crystal	functional	remark	d_N–H of the adsorbed species [angstrom]
Hf(NH)F4 adsorbed on Hf/N-terminated HfN(100)	rev-vdW-DF2	the program warned about an electronic state	1.02
CCNH on Ni/Si-terminated NiSi(111)	rev-vdW-DF2	-	1.03
CHNH–MoSi$_2$(110) adsorption system (tetragonal substrate, molybdenum/silicon surface termination)	rev-vdW-DF2	-	1.02
Ti(NH2)I3 adsorbed on N/Ti-terminated TiN(100)	rev-vdW-DF2	-	1.02